DFT results

Task: estimate the PBE result for SnSi₄Ge₂C₃ in Cm.
Answer: calculated energy gap 0.00 eV

Task: estimate the TPSS result for In₂Al₂GaAs₅ in C2.
Answer: calculated energy gap 0.92 eV